* silicon (100) surface, initially bare with p(2×2) buckled dimers, with 1.7 × 10¹⁴ S atoms/cm² adsorbed, cell area 1.18 nm²: r²SCAN+rVV10 (remark: from a provisional projection) mean S-Si ICOHP for added S bonded to 2 Si -5.81 eV, average S–Si ICOBI of added S atoms coordinated to 2 Si 0.93